First-principles data

Compound & Case & Functional & Remark & Minimum hopping barrier among orientations at ε = -1% under uniaxial stress σ ∥ [100] [eV] & Minimum hopping barrier among orientations at ε = +1% under uniaxial stress σ ∥ [100] [eV] \\
\hline
rhombohedral LaAlO3 & chromium diffusing interstitially, path: the lowest for long-range travel, charge +2 & r2SCAN meta-GGA & rough, as the host's stress is far from linear; a rival form or path lies close; the supercell may bias an open shell's anisotropy; it may have changed its form; not checked against measurements & 2.038 & 1.767 \\